* trigonal tantalum hemicarbide (P$\bar{3}$m1), Ru on the C site: r2SCAN (remark: not checked against measurements) dissolution energy of Ru with bulk Ru and diamond as reference states 7.21 eV
* interstitial In in porous organosilicate glass (SiCOH) (methyl:Si ratio 2:3), charge state +1, E$_F$ at midgap, averaged over the lowest-energy site of each cell: r2SCAN+rVV10 on r2SCAN geometries (remark: not checked against measurements; the glass is a bond-switching model) heat of solution relative to bulk In 0.90 eV, incorporation energy relative to an isolated In atom -1.75 eV